First-principles data

trigonal Y2CI2 [P-3m1], sheet, 1-layer-thick film; r²SCAN+D3(BJ); mean electron effective mass: 0.35 electron masses
HfSe2, Cl_{Se} in a sheet, 1/32 substitution; DFT-HSE06; calculated gap between filled and empty levels: 0.000 eV
hexagonal Ni2Ge [P63/mmc], Mo_{Ge}, 8.33% Mo doping; DFT-HSE06; density of states within about 0.4 eV of the Fermi level: 0.381 states/eV per atom
trigonal PdNiIn2Bi [P3m1], (11-20) face, 8.9-Å-thick slab; DFT-HSE06 (remark: doubtful: it includes the strain energy of another functional's geometry); surface energy: 0.68 J/m²
tetragonal AuAl [P4/nmm], (001) face, 10.5-Å-thick slab; vdW-DF-cx (remark: doubtful: it includes the strain energy of another functional's geometry); surface energy: 1.36 J/m²
Ag2V3S6Te [P-62m], Zn substituting for Ag, 1 in 6; DFT (LDA) (remark: doubtful: it includes the strain energy of another functional's geometry); substitution energy: -0.33 eV
TaCu5, (101) film, thickness ≈ 10 Å, indexed as {301} in the underlying tetragonal cell; BEEF-vdW; density of states within about 0.2 eV of the Fermi level: 0.451 states/eV per atom
Cu6Zn3Sn3S8Se4 [Cm], Cd substituting for Zn (site 1 of 3), 1 in 6; BEEF-vdW (remark: doubtful: it includes the strain energy of another functional's geometry); substitution energy: 0.36 eV
PbSi2Ge2O9 [Ama2]; DFT-r2SCAN; hole mass (harmonic mean over directions): 3.046 m_e
beta-Si3N4; TASK; hole mass (harmonic mean over directions): 0.963 m_e
orthorhombic V5Cr [Cmmm], (100) face, 4.1-Å-thick slab; DFT (LDA); work function: 4.82 eV
tetragonal Ag2CdI4 [I-42m]; DFT-HSE06; calculated widest gap near the Fermi level: 2.916 eV; calculated gap between filled and empty levels: 2.916 eV
V5Al [Cmmm], (100) surface, 4.3 Å film; DFT-HSE06; work function: 4.83 eV
Ca2Ag8BiSb [P-4m2]; DFT-PBEsol; density of states within about 0.4 eV of the Fermi level: 0.338 states/eV per atom; energy of mixing from CaAg4Bi and CaAg4Sb in the F-43m structure: -0.806 meV/atom
Pb7S5Se2 [P-1]; HISS; calculated smallest direct gap: 0.988 eV
LuS2 [C2/m]; DFT-HSE06; bulk modulus: 79 GPa
monoclinic WAs2 [C2/m], Se_{W}, 1/12 substitution; DFT-r2SCAN; lattice constant a: 9.172 Å; lattice constant b: 3.462 Å; lattice constant c: 7.622 Å; mean distance from the doped site to its 11 nearest neighbours: 3.050 Å; change in volume per atom: 2.658 %
tetragonal UOSe [P4/nmm], (100) face, 3.8-Å-thick slab; MS0 (remark: doubtful); density of states within about 0.2 eV of the Fermi level: 0.699 states/eV per atom; spin polarisation near the Fermi level: 100 %
monoclinic Nb2VCr [C2]; PET-OMat-S (machine-learned potential) (remark: doubtful); volume: 15.5 Å³ per atom
triclinic HgZnTe2 [P1]; DFT-HSE06; calculated widest gap near the Fermi level: 0.842 eV; calculated gap between filled and empty levels: 0.842 eV
hexagonal ZrNbRuC [P-6m2], Ti_{Nb}, 1/8 substitution; DFT-HSE06; substitution energy: -0.46 eV
tetragonal K2HgGeSe4 [I-42m], (100) face, 15.9-Å-thick slab; DFT-PBEsol; electron affinity: 4.02 eV
monoclinic Ga3NPAs [Cm], S_{As} (site 1 of 2), 1/6 substitution; DFT (LDA) (remark: doubtful: it includes the strain energy of another functional's geometry); substitution energy: -0.60 eV
TiMo2AlC2 [P63/mmc], Re substituting for Mo, 1 in 16; DFT-PBEsol; substitution energy: 0.46 eV